Simulation summary

Q: What does r2SCAN+rVV10 give for Tl3RuBr7 (P1)?
A: The cell volume per atom is 29.9 A^3/atom.

Q: What does r2SCAN give for CoMn3N4 (No. 121)?
A: The mean atomic spin moment of cobalt including its induced spin density is 2.25 μB.

Q: What does r2SCAN give for Ba2Zn3Al5 (No. 115)?
A: The minimum Zn–Al interatomic distance is 2.64 Å, the closest Zn–Zn contact distance is 2.64 Å, the closest Al–Al contact distance is 2.72 Å and the minimum Ba–Al interatomic distance is 3.44 Å.

Q: What does r2SCAN give for BaY2Ni4Ga2 (C2/m)?
A: The minimum Ni–Ga interatomic distance is 2.40 Å, the minimum Y–Ni interatomic distance is 2.84 Å and the minimum Ba–Ni interatomic distance is 2.91 Å.

Task: estimate the r2SCAN+U result for Ag(VO)2(PO4)2 (No. 14).
Answer: separation of the two highest valence bands in the VBM spin channel 0.00 eV

Q: What does r2SCAN give for CuAu3Al2 (No. 74)?
A: The DOS at EF with SOC is 0.23 per eV per atom.

Q: What does r2SCAN+rVV10 shifted to the HSE06 gap give for C7H6HgI2N2 (No. 14)?
A: The refractive index at 589 nm at 10° to the c axis is 2.00, the n (λ = 589 nm, E at 17° to a) is 2.05 and the nb(589 nm) is 2.15.

Q: What does r2SCAN give for BaRu4Si4 (No. 86)?
A: The Bader partial charge averaged over Ba sites is 1.27 e, the Bader partial charge averaged over Ru sites is -0.87 e and the Bader partial charge averaged over Si sites is 0.55 e.

Q: What does r2SCAN shifted to the HSE06 gap give for Hf2TiPd4Sb4 (No. 121)?
A: The calculated absorption edge offset above Eg is 0.53 eV, the direct absorption onset at α = 10 μm⁻¹ is 1.61 eV, the direct-transition absorption coefficient α(589 nm) is 52 per μm and the limiting efficiency of a 0.5-micrometre-thick solar cell based on the direct absorption spectrum is 18.2 %.

Q: What does r2SCAN give for Sr4RhO6 (No. 167)?
A: The bulk modulus divided by modulus of rigidity is 1.90, the longitudinal sound velocity is 5.63 km/s, the transverse wave speed cT is 3.13 km/s, the average sound velocity is 3.48 km/s, the characteristic Debye temperature Θ is 423 K and the minimum lattice contribution to the thermal conductivity is 1.1 W m-1 K-1.

Q: What does r2SCAN give for Ti3CrCo2 (No. 65)?
A: The C44 is 75.0 GPa, the C55 is 70.0 GPa and the C66 is 60.6 GPa.

Task: estimate the r2SCAN result for CuIn2GeO6 (P1).
Answer: bulk modulus divided by modulus of rigidity 2.46, longitudinal sound velocity 6.10 km/s, transverse wave speed cT 3.13 km/s, average sound velocity 3.51 km/s, characteristic Debye temperature Θ 468 K and minimum lattice contribution to the thermal conductivity 1.4 W m-1 K-1

Task: estimate the r2SCAN+U result for Sn5W8O22 (P63/m).
Answer: number of electrons in occupied 2p states per O atom 4.9 and O 2p-band center vs. VBM (occupied states) -4.16 eV

Q: What does r2SCAN give for Ti2Cr4Al3C3 (No. 15)?
A: The shear modulus is 124 GPa, the Young modulus is 294 GPa, the Poisson's ratio is 0.19, the density is 4.86 g/cm^3, the inverse volume compressibility is 157 GPa and the elastic anisotropy index Aᵁ is 0.07.

Q: What does r2SCAN+rVV10 give for Rb2YInI6 (No. 146)?
A: The minimum Y–I interatomic distance is 3.02 Å, the minimum In–I interatomic distance is 3.34 Å and the minimum Rb–I interatomic distance is 3.63 Å.

Task: estimate the r2SCAN+U result for Fr2MnF5 (No. 123).
Answer: cell volume per atom 23.1 A^3/atom